Computed values

We ran r2SCAN+rVV10 on monoclinic H$_{8}$Mn$_{3}$P$_{2}$O$_{12}$ in P2$_{1}$/c (remark: not the ground state) and found that its formation energy is -1.75 eV per atom. When CsRbAuBr4 in Pmmm is calculated with MS-PBEl (remark: doubtful: it includes the strain energy of another functional's geometry), the formation energy is -1.13 eV per atom. We ran revTPSS on monoclinic SnCa$_{4}$GeS$_{6}$ in C2/m (remark: doubtful: it includes the strain energy of another functional's geometry) and found that its formation energy is -1.61 eV per atom. When rhombohedral AlCu$_{5}$Ru in R3m is calculated with DFT-PBEsol, the formation energy is 0.07 eV per atom. We ran DFT (LDA) on Y4InS3 in I4/mmm and found that its formation energy is -1.82 eV per atom. We ran DFT-HSE06 on tetragonal InCu$_{2}$Gd$_{2}$ in P4/mbm and found that its formation energy is -0.38 eV per atom. We ran r2SCAN+D3(BJ) on triclinic C$_{9}$H$_{7}$Sb$_{3}$ in P$\bar{1}$ and found that its formation energy is 0.36 eV per atom. When tetragonal Rh$_{2}$W in I4/mmm is calculated with TM, the formation energy is -0.14 eV per atom. When triclinic Pb$_{4}$Mg$_{4}$Te$_{3}$SSe$_{4}$ in P1 is calculated with DFT-PBEsol, the formation energy is -0.75 eV per atom. We ran DFT (LDA) on rhombohedral Al$_{3}$Ga$_{4}$As$_{7}$ in R3 (remark: doubtful: it includes the strain energy of another functional's geometry) and found that its formation energy is -0.38 eV per atom. When monoclinic Ni$_{8}$Sb$_{2}$P in C2/m is calculated with DFT-r2SCAN, the formation energy is -0.20 eV per atom. When Rb2UO4 in I4/mmm is calculated with revTPSS, the formation energy is -2.61 eV per atom. When it is measured, the formation enthalpy is -1922.7 kJ/mol, or -2.8468 eV/atom (298.15 K, solution calorimetry). When monoclinic PdBaSe$_{2}$O$_{6}$ in C2/c is calculated with DFT-HSE06, the formation energy is -1.37 eV per atom. We ran rev-vdW-DF2 on trigonal GaSnInF$_{6}$ in P3 and found that its formation energy is -2.38 eV per atom. We ran TPSS on Ru2Co3PtAl6 in P4/mmm (remark: doubtful: it includes the strain energy of another functional's geometry) and found that its formation energy is -0.68 eV per atom. When cubic CuSi in F$\bar{4}$3m is calculated with DFT-r2SCAN, the formation energy is 0.70 eV per atom. When rhombohedral Li$_{4}$BaAs$_{2}$ in R$\bar{3}$m is calculated with DFT-PBEsol, the formation energy is -0.84 eV per atom. When tetragonal Pt$_{5}$ScAs in P4/mmm is calculated with DFT-PBEsol, the formation energy is -0.76 eV per atom. We ran DFT-r2SCAN on monoclinic Al$_{2}$Au$_{2}$SeS$_{3}$ in C2 and found that its formation energy is -0.71 eV per atom. We ran r2SCAN+rVV10 on Sc2STe2 in R-3m and found that its formation energy is -1.63 eV per atom. We ran DFT-HSE06 on tetragonal SnAg$_{4}$La$_{5}$ in P4/mmm (remark: doubtful: it includes the strain energy of another functional's geometry) and found that its formation energy is -0.39 eV per atom. We ran DFT (LDA) on trigonal Sn$_{2}$Hf$_{3}$Se$_{7}$Te$_{3}$ in P3m1 (remark: doubtful: it includes the strain energy of another functional's geometry) and found that its formation energy is -0.78 eV per atom. When hexagonal Sn$_{6}$CuSb$_{2}$ in P$\bar{6}$2m is calculated with revTPSS (remark: doubtful: it includes the strain energy of another functional's geometry), the formation energy is -0.02 eV per atom. We ran r2SCAN+rVV10 on orthorhombic Sn$_{2}$MgPbS$_{4}$ in Cmmm (remark: doubtful: it includes the strain energy of another functional's geometry) and found that its formation energy is -0.81 eV per atom. We ran DFT-r2SCAN on tetragonal Ga$_{5}$FeLa in P4/mmm (remark: not the ground state; doubtful: it includes the strain energy of another functional's geometry) and found that its formation energy is -0.29 eV per atom. We ran DFT-r2SCAN on orthorhombic HfAg$_{2}$Rb$_{2}$Se$_{4}$ in C222 and found that its formation energy is -1.14 eV per atom. When rhombohedral Nb$_{2}$Mg$_{2}$SrO$_{8}$ in R3m is calculated with r2SCAN+rVV10 (remark: doubtful: it includes the strain energy of another functional's geometry), the formation energy is -2.86 eV per atom. When hexagonal Co$_{13}$Ti$_{3}$ in P$\bar{6}$m2 is calculated with DFT-r2SCAN (remark: doubtful: it includes the strain energy of another functional's geometry), the formation energy is -0.12 eV per atom. When monoclinic C$_{4}$H$_{6}$O$_{4}$ in P2$_{1}$/c is calculated with SevenNet-0 (machine-learned potential) (remark: doubtful: it includes the strain energy of another functional's geometry), the formation energy is -0.63 eV per atom. When tetragonal In$_{5}$LiS$_{4}$Se$_{4}$ in P$\bar{4}$2m is calculated with DFT-PBEsol, the formation energy is -0.63 eV per atom. When tetragonal Al$_{5}$Ni$_{2}$PtCo$_{2}$ in I4mm is calculated with DFT-PBEsol, the formation energy is -0.69 eV per atom. We ran DFT-PBEsol on rhombohedral FeCo$_{4}$ in R$\bar{3}$m and found that its formation energy is 0.04 eV per atom.